Simulation summary

compound; symmetry; functional; modulus of rigidity (G) [GPa]; E [GPa]; Poisson ratio (ν); density ρ [g cm⁻³]; bulk modulus −V(∂P/∂V) [GPa]; elastic anisotropy (universal index)
silver niobium selenide AgNbSe₂; P6₃/mmc; r²SCAN; 26.2; 70.8; 0.35; 6.83; 74.6; 7.9
europium platinum germanide EuPtGe₃; I4mm; r²SCAN; 37.3; 98.8; 0.33; 9.33; 94.6; 0.01
Y5SiTe5; C2/m; r2SCAN+rVV10; 35.3; 87.1; 0.23; 5.48; 54.1; 0.95
Co-Ru-Ga compound Co₄RuGa₅; P4/mmm; r²SCAN; 99.2; 251; 0.27; 9.41; 179; 0.22